First-principles data

With ωB97M-V/SMD//B3LYP-D4, we obtain for the aqueous cleavage of the Si-Si bond of Si(SiH3)2(OH)-SiH3 (a cluster model of silicon) by F⁻ with NH4⁺ (3 further explicit waters, etchant at 1 mol/L, its parts already together, associative path) (remark: this method missed its lab check) a Gibbs free energy of the reactant complex relative to the separated reactants at 25 °C of 19.6 kJ mol⁻¹, a Gibbs free energy of the first transition state (Si-F bond formation) relative to the separated reactants at 25 °C of 47.8 kJ mol⁻¹, a free energy of intermediate 1 (adduct) at 25 °C with respect to the separated reactants of 34.8 kJ mol⁻¹, a ΔG(IM2) relative to isolated reactants (bond cleaved, new group on central atom, T = 25 °C) of 63.7 kJ mol⁻¹ and a free energy of the product complex with respect to the isolated reactants at 25 °C of -64.4 kJ mol⁻¹.

With r2SCAN with spin–orbit coupling + Boltzmann transport with a constant relaxation time, we obtain for cubic Laves phase LaPt$_2$ (crystal structure from r2SCAN) (remark: the same calculation in r2SCAN missed its lab check on Hall coefficients for a constant mean free path) a low-field ordinary Hall constant at 295 K (positive if hole-like) of 10.9 ×10⁻¹⁰ m³/C.